First-principles data

Hg4SSe2Te (Pmm2) by mBEEF (remark: doubtful: it includes the strain energy of another functional's geometry) → formation enthalpy -0.19 eV atom⁻¹
Hf2ZrSeTe5 (P3m1), at a pressure of 6 GPa by r2SCAN+D3(BJ) → electronic density of states near the Fermi level (within about 0.2 eV) 0.244 states/eV per atom
B2NP (Pmn2_1), +5.4% [100]/[010] shear strain by TASK (remark: doubtful: so small a gap may close between the k-points) → theoretical band gap Eg 0.05 eV
MnFeAuC (manganese iron gold carbide) (P2/m) by HSE12 → net magnetic moment μ 1.76 Bohr magnetons per atom
CuZn2AlTe4 (copper zinc aluminum telluride) (I-42m) by DFT (r2SCAN) → V/N 28.0 Å³ per atom
CuPt-ordered Ga2PAs (R3m) by rSCAN → theoretical band gap Eg 1.41 eV; vs measured: GaP0.5As0.5 (alloy, F-43m): band gap 2.05 eV
Zr-Zn-Sn compound Zr4ZnSn (I422) by SCAN → electronic density of states near the Fermi level (within about 0.2 eV) 1.025 states/eV per atom
La2Si2O7 (C2/m) by DFT-PBEsol (remark: without LO-TO splitting) → highest-frequency Γ mode without LO–TO splitting 1001 cm⁻¹